DFT results

Q: What does PBEsol give for Ta2NbAsP2 [Amm2]?
A: The min. optical phonon freq. at Γ (imag. as negative) is 133.3 cm⁻¹.

Task: estimate the PET-OMat-S (machine-learned potential) result for HgCd4Se5 [I-4m2, tetragonal].
Answer: min. optical phonon freq. at Γ (imag. as negative) 23.94 cm⁻¹

Task: estimate the PBEsol result for Ni2CoRu [R-3m, rhombohedral].
Answer: min. optical phonon freq. at Γ (imag. as negative) 109.6 cm⁻¹

Q: What does MACE-MPA-0 (machine-learned potential) give for Zr2Hf2C3 [P-1, triclinic]?
A: The min. optical phonon freq. at Γ (imag. as negative) is 123.2 cm⁻¹.